r2SCAN+rVV10 run on H-covered Si(001)-2×1, reaction SiCl2(g) + H* → SiHCl2* (insertion in a surface bond) at a surface Si atom, 2.36 nm² cell (remark: not checked against measurements) finished: forward reaction barrier from the adsorbed state = 0.56 eV, ETS − E(separated reactants) = -0.07 eV, activation energy for the back reaction = 1.96 eV, max(Ej − Ei) over all states i and later states j of the reaction path = 0.56 eV
RPBE//r2SCAN+rVV10 run on α-cristobalite SiO₂(101) surface with 4.9 NH₂/nm², reaction N-H* + SiH3(NiPr2) → N-SiH3* + HNiPr2 (first ligand exchange), slab area 1.63 nm² per cell (remark: r2SCAN+rVV10 missed its lab check on barriers; the surface is metastable, as it has a lower form) finished: barrier height ΔE‡ referenced to the adsorbed reactant state = 1.27 eV, barrier height measured from the separated reactants = 1.76 eV, reverse activation barrier Ea,r with respect to the adsorbed products = 1.44 eV, overall energy barrier including desorption (largest rise from any state to a subsequent one) = 1.76 eV
r2SCAN+rVV10 run on Si(001)-(2×1) with all other surface sites capped by H, reaction BCl3(g) → BCl2* + Cl* (dissociative adsorption) at the two atoms of one dimer (bare Ge and bare Ge), periodic surface cell, 2.36 nm² (remark: this method missed its lab check on barriers; no saddle was found) finished: Ea (relative to the path's starting point) = 0.00 eV
optB88-vdW//r2SCAN+rVV10 run on amorphous Si3N4 with 4.3 NH2 and 4.3 NH per nm², carrying the product of N-H* + Mo(NMe2)4 → N-Mo(NMe2)3* + HNMe2, reaction Mo(NMe2)3* + H2 → MoH(NMe2)2* + HNMe2, 1.16 nm² cell (remark: not checked against measurements; its edge-sharing tetrahedra may be unusually reactive; one patch of a glass that a learned potential made; the reference surface relaxed to a lower form; the slab has a lower form) finished: transition-state energy relative to the adsorbed state = 1.06 eV, energy of the transition state with respect to the separated reactants = 1.01 eV, reaction energy from the separated reactants to the separated products, with the surface annealed = 1.01 eV